1. Co2Si3Se3 in R-3: r²SCAN+rVV10 bulk elastic modulus 121 GPa
2. CuAuSiTe3 in Cc: r²SCAN bulk elastic modulus 57 GPa